First-principles data

amorphous Co50W50, melt-quenched, begun with parallel moments by PBEsol (remark: a learned potential made the glass) → rough share of the projected density of states at the Fermi level (on Co) 63 %, rough share of the projected density of states at the Fermi level (on W) 37 %
titanium disilicide (TiSi2) (Cmcm, #63), oxygen atoms inserted at random interstitial positions, 6.1 per 100 lattice sites, begun on the site that a later DFT search found by r2SCAN on PBEsol geometries → rough share of the projected density of states at the Fermi level (on Ti) 81 %, rough share of the projected density of states at the Fermi level (on Si) 17 %, rough share of the projected density of states at the Fermi level (on O) 2 %
W54Si36C10 (amorphous), melt-quench model by r2SCAN on PBEsol geometries (remark: a learned potential made the glass) → rough share of the projected density of states at the Fermi level (on W) 92 %, rough share of the projected density of states at the Fermi level (on Si) 6 %, rough share of the projected density of states at the Fermi level (on C) 2 %
Cu (Fm-3m), randomly placed Zr atoms on Cu sites, 2.9 per 100 lattice sites by r2SCAN on PBEsol geometries → rough share of the projected density of states at the Fermi level (on Cu) 91 %, rough share of the projected density of states at the Fermi level (on Zr) 9 %
nickel disilicide (NiSi2) (Fm-3m, #225), random substitution of silicon by copper, concentration 4% on the silicon sublattice, 2.9 per 100 sites overall by r2SCAN on PBEsol geometries → rough share of the projected density of states at the Fermi level (on Ni) 66 %, rough share of the projected density of states at the Fermi level (on Si) 32 %, rough share of the projected density of states at the Fermi level (on Cu) 2 %
Ru60W15C25 (amorphous), melt-quench model by r2SCAN on PBEsol geometries (remark: some light atoms bonded to each other; a learned potential made the glass) → rough share of the projected density of states at the Fermi level (on Ru) 85 %, rough share of the projected density of states at the Fermi level (on W) 13 %, rough share of the projected density of states at the Fermi level (on C) 3 %
copper dialuminide (CuAl2) (I4/mcm, #140), random substitution of aluminum by gallium, concentration 37% on the aluminum sublattice, 24.8 per 100 sites overall by r2SCAN on PBEsol geometries → rough share of the projected density of states at the Fermi level (on Cu) 43 %, rough share of the projected density of states at the Fermi level (on Al) 22 %, rough share of the projected density of states at the Fermi level (on Ga) 35 %
molybdenum (Mo) (Im-3m, #229), random substitution of molybdenum by magnesium, 3.0 defects per 100 lattice sites by r2SCAN on PBEsol geometries → rough share of the projected density of states at the Fermi level (on Mo) 100 %, rough share of the projected density of states at the Fermi level (on Mg) 0.0 %
Al2La (Fd-3m), randomly placed Al atoms on La sites, 5.9 per 100 lattice sites, or 18% of the La sites by r2SCAN on PBEsol geometries → rough share of the projected density of states at the Fermi level (on La) 66 %, rough share of the projected density of states at the Fermi level (on Al) 34 %
Al (Fm-3m), randomly placed As atoms on Al sites, 2.9 per 100 lattice sites by r2SCAN on PBEsol geometries → rough share of the projected density of states at the Fermi level (on Al) 94 %, rough share of the projected density of states at the Fermi level (on As) 6 %
Ru54Mo36N10 (amorphous), melt-quench model by r2SCAN on PBEsol geometries (remark: a learned potential made the glass) → rough share of the projected density of states at the Fermi level (on Ru) 64 %, rough share of the projected density of states at the Fermi level (on Mo) 35 %, rough share of the projected density of states at the Fermi level (on N) 1 %
Ru54Si36N10 (amorphous), melt-quench model by r2SCAN on PBEsol geometries (remark: a learned potential made the glass) → rough share of the projected density of states at the Fermi level (on Ru) 95 %, rough share of the projected density of states at the Fermi level (on Si) 3 %, rough share of the projected density of states at the Fermi level (on N) 2 %